Ga-vacancy defect near the interface of a pseudomorphically strained In0.5Ga0.5As epilayer on InP(001), distance from interface 1 into In0.5Ga0.5As = 5.2 Å, 4 bonds to As by r²SCAN (remark: one site in one model; shallow levels aren't counted; the defect moves or rebonds away from this site) → charge state with the lowest formation energy at every Fermi level in the In0.5Ga0.5As gap 1 e